Calculated properties

Formula; Space group; Case; Functional; Remark; Result
monoclinic F4Fe2O; P21/c, monoclinic; -; r²SCAN+U; -; formation energy -2.4 eV per atom
orthorhombic NNiSr; Pnma, orthorhombic; -; PBEsol; -; "G 34 GPa; Young's modulus 87 GPa"
rhombohedral Mg2MnO6Sn; R3, rhombohedral; -; r²SCAN+U+rVV10; -; "density ρ 5.10 g/cm³; E_hull (compound itself excluded from the hull) 30 meV atom⁻¹"
gamma-O2Se; Pmc21, orthorhombic; (011)-oriented surface; r²SCAN+rVV10; may be polar; γ_surf 0.6 J m⁻²